Simulation summary

transition-state theory on rev-vdW-DF2//r²SCAN+rVV10 run on low-cristobalite SiO₂(101) carrying 4.9 single silanol (≡Si–OH) sites per nm², etch step (*CH2)(*O)2SiF + HF(g) + H2O(g) → (*CH2)(*O)SiF2 + *OH + H2O(g) (HF breaking the Si-O back bond, with H2O as the proton's relay; CH2 in place of one of the site's O neighbours), 1.63 nm² cell (remark: r2SCAN+rVV10 missed its lab check on barriers; the products lie above the transition state) finished: log10 of the rate constant of crossing the barrier in s⁻¹ (from the adsorbed state, 25 °C) = -11.7, log10 of the rate constant of crossing the barrier in s⁻¹ (from the adsorbed state, 250 °C) = -2.1, log10 of the rate constant of crossing the barrier in s⁻¹ (from the adsorbed state, 600 °C) = 3.0
transition-state theory on rev-vdW-DF2//r²SCAN+rVV10 run on otherwise H-covered Si(001)-2×1, reaction SnH4(g) → SnH3* + H* (dissociative adsorption; SnH3 goes to the Ge atom and H to the Si atom) at the two atoms of one dimer (bare Si and bare Ge), 2.36 nm² cell (remark: r2SCAN+rVV10 missed its lab check on barriers) finished: log10 of the rate constant of crossing the barrier in s⁻¹ (from the adsorbed state, 1000 °C) = 11.9